Computed values

When substitutional Sr on the Al site (Sr$_{\mathrm{Al}}$) in w-AlN (charge 0, spin 1/2, about Cs symmetry, nucleus: Al with 4 N at 1.87 to 1.90 Å, 4.48 Å from the atom with the most spin, mean of 2 alike) is calculated with PBEsol on HSE06 geometries (remark: the isotropic part lacks core polarization), the isotropic ²⁷Al hyperfine coupling a is 1.18 MHz and the axial ²⁷Al hyperfine coupling b (A∥ = a + 2b) is 1.80 MHz.